HSE06 ΔSCF on r²SCAN geometries run on In2O3 with an amorphous structure, defect-free (remark: such values missed their lab check; a learned potential made the glass) finished: change in the mean binding-energy difference O 1s less In 3d (relative to crystalline In2O3, mean over 4 quenched samples) = -0.11 eV, change in the mean binding-energy difference O 1s less In 3d (relative to crystalline In2O3, lowest of 4 quenched samples) = -0.14 eV, change in the mean binding-energy difference O 1s less In 3d (relative to crystalline In2O3, highest of 4 quenched samples) = -0.09 eV, 1σ spread of the change in the mean binding energy difference (O 1s − In 3d) across 4 quenched samples = 0.03 eV
ωB97M-V/C-PCM//B3LYP-D4 run on the aqueous reaction H3PO4 + SiF2(OH)(OSiH3) → SiF2(OH)(OP(O)(OH)2) + SiH3(OH), undissociated molecules at 1 mol/L in pure water, no explicit solvent (remark: checked against only a few measurements) finished: ΔG_rxn at 25 °C = 24.6 kJ/mol
PBE0-D3(BJ)//ωB97X-D3(BJ) run on reaction Ti(N(CH3)2)4(g) + Si2H6(g) → Ti(N(CH3)2)3(SiH3)(g) + SiH3N(CH3)2(g) (remark: not checked against measurements) finished: enthalpy of reaction at 298 K = 34.4 kJ/mol
r²SCAN+rVV10//rev-vdW-DF2 run on cyclic C(C)CHCHC(CC)CHCH adsorbed on the Ru(0001) surface (remark: the same calculation in rev-vdW-DF2 missed its lab check) finished: formation energy referenced to gas-phase CH4 and H2 = 10.06 eV
rev-vdW-DF2 run on COH adsorbed on the Ir(211) surface finished: q_ads (Bader) = -0.13 e, work function change upon adsorption at one adsorbate per 1.09 nm² = -0.38 eV, highest-frequency harmonic mode of the adsorbate = 3519 1/cm
detailed balance with unit sticking on rev-vdW-DF2 run on MoF6 adsorbed on the Mo(110) surface (remark: this method missed its lab check on binding energies; an adsorbed state has a lower form, perhaps behind a barrier) finished: log10 of the desorption rate constant in s⁻¹ at 200 °C = -11.7, log10 of the desorption rate constant in s⁻¹ at 300 °C = -7.1, log10 of the desorption rate constant in s⁻¹ at 400 °C = -3.8
HSE06 hybrid DFT run on ZnO, Ni_{Zn} center, lowest-energy structure taken separately for each charge (remark: not checked against measurements) finished: defect relaxation volume in charge state +1 at EF = E_VBM = 0.2 Å3, relaxation volume in charge state +1 with the Fermi level at the conduction band minimum = 2.8 Å3, strain derivative of the defect formation energy, dE_f/dε, for biaxial tension in the (001) plane, q = +1, EF at the VBM = -16 meV/%, ∂E_form/∂ε for [100] uniaxial loading with free lateral relaxation, tensile strain positive, charge +1, Fermi energy at the VBM = -4 meV/%
HSE06 on r²SCAN geometries run on P42/mnm phase of SnO2 containing 1.7×10²¹ fluorine atoms per cm³ in place of 3.12% of its oxygen atoms, neutral dopants in a periodic supercell, undoped r2SCAN lattice parameters, without SOC (remark: not checked against measurements) finished: EF − EC = 1.643 eV
ωB97X-D3(BJ) run on gaseous AlF3(C2H4)⁺, doublet, in loosely held pieces, cation of: (ethylene)trifluoroaluminium finished: zero-point energy correction = 1.620 eV
optB88-vdW//rev-vdW-DF2 run on the reaction HMe-amd* → Me-amd* + H* on Co/Si-terminated CoSi(100), HMe-amd: N,N'-dimethylacetamidine, Me-amd: N,N'-dimethylacetamidinate (remark: not checked against measurements) finished: reaction energy at infinite separation of the adsorbed species = -0.51 eV
scalar-relativistic LDA run on isolated neutral Li–Pb atom pair, lowest-energy state found, with respect to the isolated atoms (remark: not checked against measurements; lacks spin-orbit coupling, which matters here) finished: E_int at R = 0.7 Å = 154.7 eV, E_int at R = 0.8 Å = 97.62 eV, E_int at R = 0.9 Å = 62.36 eV, E_int at R = 1 Å = 40.46 eV, E_int at R = 1.1 Å = 26.68 eV, E_int at R = 1.2 Å = 17.83 eV
ωB97M-V//r²SCAN+rVV10 run on a-HfO2 slab with 6.7 surface OH per nm², reaction [C6H6N]* + HfI4 → I* + [C6H6N]HfI3 at a full inhibitor layer of aniline (bound by aniline + OH* → C6H6N* + H2O; 4.2 per nm²), A = 1.19 nm² per cell (remark: not checked against measurements; from a constrained structure, not a true saddle; one patch of a glass that a learned potential made) finished: transition-state level, with the zero of energy at the separated reactants = 0.31 eV, activation energy from the adsorbed state = 1.02 eV